RhAl (rhodium aluminide) (space group Pm-3m, no. 221), chlorine interstitial (Cl_i), most stable position, Cl coordination: 2 Al + 4 Rh
functional: r2SCAN
remark: rough, from a coarse k-mesh
relaxation volume: 27.2 Å³

the gas-phase dissociative ionization e⁻ + WF6(PMe3) → WF5(PMe3) + F⁺ + 2 e⁻
functional: ωB97M-V//ωB97X-D3(BJ)
remark: not checked against measurements
thermochemical threshold energy at 0 K: 21.32 eV

gaseous CoCl2(tmeda)⁻, triplet, anion of: dichloro(tetramethylethylenediamine)cobalt
functional: ωB97X-D3(BJ)
Co-Cl distance (center to ligand): 2.347 Å
Co-N distance (center to ligand): 2.238 Å
Cl-Co-Cl angle: 149 degrees
smallest Cl-Co-N angle: 101 degrees
largest Cl-Co-N angle: 102 degrees
N-Co-N angle: 84 degrees

gas-phase reaction SbH3 + H2O → SbH2(OH) + H2
functional: PBE0-D3(BJ)
remark: not checked against measurements; the barrier from the reactants' complex may be much higher
activation enthalpy at 298 K (one step, from separated reactants): 160.1 kJ/mol
activation entropy at 298 K and 1 bar (one step, from separated reactants): -132 J/(mol K)

yttrium nickel silicide (YNi2Si2) (space group I4/mmm, no. 139), (100) single crystal, transport along [010], fully diffuse surface scattering (p = 0)
functional: r2SCAN + a Boltzmann size-effect model
remark: not checked against measurements; its bulk resistivity comes from a calculation that missed its lab check
thin-film resistivity at 295 K (5 nm thick): 34.5 μΩ cm
thin-film resistivity at 295 K (10 nm thick): 27.5 μΩ cm
thin-film resistivity at 295 K (20 nm thick): 24.0 μΩ cm

lutetium osmium silicide (LuOs2Si2) (space group I4/mmm, no. 139), Fuchs–Sondheimer p = 0, no grain-boundary scattering, averaged over orientations
functional: r2SCAN + a Boltzmann size-effect model
remark: not checked against measurements; its bulk resistivity comes from a calculation that missed its lab check
thin-film resistivity at 295 K (5 nm thick): 32.0 μΩ cm
thin-film resistivity at 295 K (10 nm thick): 25.9 μΩ cm
thin-film resistivity at 295 K (20 nm thick): 22.8 μΩ cm
thin-film resistivity at 295 K (50 nm thick): 21.1 μΩ cm

elementary step NHN* + * → N2* + H* on Ir(211)
functional: RPBE//rev-vdW-DF2
activation barrier from the adsorbed reactant: 0.96 eV

polar orthorhombic (Pca21) HfO2 with Cr on 12.5% of the cation sites and compensating vacancies on 3.12% of the O sites, stress-free, one quasi-random Hf28Cr4O62 cell, single domain, axis 1 the long one and 3 along the polarization as counted from fluorite
functional: r2SCAN
remark: not checked against measurements
piezoelectric constant d33: -1.4 pm/V
piezoelectric constant d31: -2.6 pm/V
piezoelectric constant d32: -1.5 pm/V
piezoelectric constant d15: -3.0 pm/V
piezoelectric constant d24: 5.9 pm/V
piezoelectric constant d33,f of a clamped film (along c): -2.67 pm/V

gas-phase dissociative electron attachment e⁻ + MoEt → Mo⁻ + C2H5
functional: r2SCAN-D4//ωB97X-D3(BJ)
remark: not checked against measurements
thermochemical threshold energy at 0 K: 1.41 eV

amorphous Hf2Si2O5N2, reaction Si-O + H2O → Si-OH + H-O of one molecule with one Si-O bond, at one 1.7 Å bond picked as typical, with the attacked Si bonded to 3 O and 1 N, and the leaving O to 2 Si and 1 Hf at angles of 121° and 127° to the bond
functional: PBE0-D3(BJ) on r2SCAN+rVV10 geometries
remark: barely checked against measurements; a learned potential made the glass; other bonds change too; probably about 0.2 eV too low, to judge by coupled cluster on molecules; the search is unsure in glasses with a metal; includes the molecule's move from another atom, where it may react more easily
activation barrier (from the molecule's lowest state beside the bond): 2.11 eV

amorphous In-Ga-Zn oxide (In:Ga:Zn = 5:1:6), hydroxyl's O at interstitial H (charge +1)
functional: HSE06 on r2SCAN geometries
remark: such values missed their lab check; a learned potential made the glass; some sites include a lasting rearrangement of the glass
size of the quadrupole coupling C_Q of ¹⁷O (mean over 16 sites): 5.55 MHz
size of the quadrupole coupling C_Q of ¹⁷O (lowest of 16 sites): 3.37 MHz
size of the quadrupole coupling C_Q of ¹⁷O (highest of 16 sites): 7.05 MHz
scatter (1σ) of the size of the quadrupole coupling C_Q of ¹⁷O (over 16 sites): 1.18 MHz
size of the quadrupole coupling C_Q of ¹⁷O (mean over the 8 sites where it's bonded to 2 In and 1 Zn): 5.38 MHz
size of the quadrupole coupling C_Q of ¹⁷O (mean over the 5 sites where it's bonded to 1 In and 2 Zn): 5.27 MHz

one magnesium atom incorporated on the cobalt sublattice of CoAl at 0.2 Å below the Al/Co-terminated (110) face, Mg moves off-site on relaxation
functional: rev-vdW-DF2
height of Mg above the clean surface's top atoms: 1.04 Å
displacement of Mg from the lattice site: 1.24 Å
distance from Mg to the nearest Al: 2.77 Å
distance from Mg to the nearest Co: 3.02 Å
Bader charge of Mg: 1.21 e
largest displacement of a host atom: 0.14 Å

Ru_Rh in Rh(111) (site depth 2.2 Å)
functional: r2SCAN+rVV10 on rescaled rev-vdW-DF2 geometries
remark: the same calculation in rev-vdW-DF2 missed its lab check on pure metals; the slab may have a lower magnetic state
substitution energy (Ru taken from solid Ru, Rh returned to solid Rh): -0.08 eV
segregation energy (from the like site 4.3 Å deep, negative if this site is favored): -0.11 eV

indium zinc oxide (amorphous, 1 In per 1 Zn), In atom (bonded to 6 O; 2.90 Å from the defect) at interstitial H (charge -1; as H on metal; nearest metals In at 1.8 Å, In at 2.0 Å, In at 2.9 Å, In at 2.9 Å and In at 3.0 Å)
functional: r2SCAN
remark: not checked against measurements; a learned potential made the glass; usually not the lowest form at this charge; without the cell's charged background, about 0.2 eV higher per unit of positive charge; with the core hole its sign may differ
initial-state In 1s binding-energy shift (relative to its element's mean in the defect-free film): -0.20 eV
initial-state In 1s binding-energy shift (relative to the same atom without the defect): -0.01 eV

Ta (elemental tantalum) (space group Im-3m, no. 229), isolated 0.7 nm thick (110) slab, 3 atomic planes, ordered array of 6.5 Cl adatoms per nm² on the upper surface, at 300 K, current flow in the [001] direction
functional: r2SCAN
remark: not checked against measurements
ballistic conductance per width (Fermi level shifted by -0.2 eV): 11.4 G₀/nm
ballistic conductance per width (Fermi level shifted by -0.1 eV): 12.1 G₀/nm
ballistic conductance per width (Fermi level shifted by +0.1 eV): 11.5 G₀/nm
ballistic conductance per width (Fermi level shifted by +0.2 eV): 10.8 G₀/nm

NiF + H⁻ channel of DEA to gaseous NiHF
functional: B2GP-PLYP-D3(BJ)//ωB97X-D3(BJ)
remark: not checked against measurements
thermochemical threshold energy at 0 K: 1.84 eV